Computed values

[r2SCAN meta-GGA] Bi2Ge3S6 (No. 12): average net Bader charge per Bi atom = 1.33 e, average net Bader charge per Ge atom = 0.89 e, average net Bader charge per S atom = -0.89 e
[r2SCAN meta-GGA] V2CoPd6 (No. 69): average net Bader charge per V atom = 1.21 e, average net Bader charge per Co atom = 0.23 e, average net Bader charge per Pd atom = -0.44 e
[r2SCAN meta-GGA] KPdPuS3 (No. 63): average net Bader charge per K atom = 0.84 e, average net Bader charge per Pd atom = 0.15 e, average net Bader charge per Pu atom = 1.86 e, average net Bader charge per S atom = -0.95 e
[r2SCAN meta-GGA] Ti8Co2PdSb4 (I-42m): average net Bader charge per Ti atom = 1.14 e, average net Bader charge per Co atom = -1.79 e, average net Bader charge per Pd atom = -0.61 e, average net Bader charge per Sb atom = -1.24 e
[r2SCAN meta-GGA] CaNi4Ir2 (I4/mmm): average net Bader charge per Ca atom = 1.34 e, average net Bader charge per Ni atom = -0.02 e, average net Bader charge per Ir atom = -0.64 e
[r2SCAN meta-GGA] Au6InSb (No. 123): average net Bader charge per Au atom = -0.24 e, average net Bader charge per In atom = 0.95 e, average net Bader charge per Sb atom = 0.51 e
[r2SCAN meta-GGA] Ca2Ir4ZnAs3 (No. 115): average net Bader charge per Ca atom = 1.43 e, average net Bader charge per Ir atom = -0.79 e, average net Bader charge per Zn atom = 0.44 e, average net Bader charge per As atom = -0.05 e
[r2SCAN meta-GGA] Mo4Mn3 (No. 191): average net Bader charge per Mo atom = 0.05 e, average net Bader charge per Mn atom = -0.06 e
[r2SCAN meta-GGA] Cs2Te4O9 (I-42d): average net Bader charge per Cs atom = 0.90 e, average net Bader charge per Te atom = 2.35 e, average net Bader charge per O atom = -1.24 e
[r2SCAN meta-GGA] Y4RuIr2 (No. 166): average net Bader charge per Y atom = 1.56 e, average net Bader charge per Ru atom = -1.38 e, average net Bader charge per Ir atom = -2.42 e
[r2SCAN meta-GGA] Ca2IrPdN (No. 123): average net Bader charge per Ca atom = 1.41 e, average net Bader charge per Ir atom = -0.29 e, average net Bader charge per Pd atom = -1.16 e, average net Bader charge per N atom = -1.36 e
[r2SCAN meta-GGA] Sc6SbP2Se3 (C2/m): average net Bader charge per Sc atom = 1.64 e, average net Bader charge per Sb atom = -1.58 e, average net Bader charge per P atom = -1.97 e, average net Bader charge per Se atom = -1.44 e
[r2SCAN meta-GGA] Ca2Co5B4 (No. 69): average net Bader charge per Ca atom = 1.35 e, average net Bader charge per Co atom = -0.17 e, average net Bader charge per B atom = -0.46 e
[r²SCAN+U] Ba2YCo2F11 (No. 145): average net Bader charge per Ba atom = 1.75 e, average net Bader charge per Y atom = 2.38 e, average net Bader charge per Co atom = 1.53 e, average net Bader charge per F atom = -0.81 e
[r2SCAN meta-GGA] MgRhPd6 (No. 123): average net Bader charge per Mg atom = 1.61 e, average net Bader charge per Rh atom = 0.14 e, average net Bader charge per Pd atom = -0.29 e
[r2SCAN meta-GGA] Na4PaO5 (No. 87): average net Bader charge per Na atom = 0.87 e, average net Bader charge per Pa atom = 2.86 e, average net Bader charge per O atom = -1.26 e